formula; space group; case; method; result
Lu3 Ni4 Sb4 Y1; P-43m; under 3 GPa; r²SCAN; "lattice parameter a 6.195 Å; D_calc 9.328 g/cm³; average nearest-neighbour interatomic distance 2.675 Å; d_min(Lu–first shell) 2.675 Å; longest Lu–X distance (X = first-shell neighbor) 2.675 Å; ΔV/V0 -2.686 %"
PbZnTe2; P-6m2; at 0.5 GPa; PBE+D3(BJ); "lattice parameter a 4.304 Å; lattice parameter c 17.59 Å; D_calc 6.213 g/cm³; average nearest-neighbour interatomic distance 2.784 Å; d_min(Zn–first shell) 2.562 Å; longest Zn–X distance (X = first-shell neighbor) 2.562 Å"
Ba2 Fe1 Mn1 O6; P4/mmm; -; GGA-PBEsol; "lattice parameter a 3.900 Å; lattice parameter c 7.805 Å; D_calc 6.734 g/cm³; average nearest-neighbour interatomic distance 2.109 Å; d_min(O–first shell) 1.942 Å; longest O–X distance (X = first-shell neighbor) 1.961 Å"
Sb1 Se3; P4/mmm; -; GGA-PBEsol; "lattice parameter a 2.888 Å; lattice parameter c 11.31 Å; D_calc 6.316 g/cm³; average nearest-neighbour interatomic distance 2.811 Å; d_min(Se–first shell) 2.794 Å; longest Se–X distance (X = first-shell neighbor) 2.888 Å"